HSE06 on r2SCAN geometries gives an O atom (bonded to 1 In, 1 Ga and 2 Zn; 3.72 Å from the defect) at an O vacancy holding one H (charge -1; as H on metal; the missing O was bonded to 1 In, 1 Ga and 2 Zn; nearest metals Zn at 1.9 Å, Zn at 2.1 Å, In at 2.7 Å, Ga at 2.7 Å and Zn at 3.1 Å) in amorphous InGaZnO4 (remark: such values missed their lab check; a learned potential made the glass; metals trap two of the electrons, and in HSE06 such forms are almost never as stable as charge +1) a NQCC C_Q for ¹⁷O of 2.88 MHz.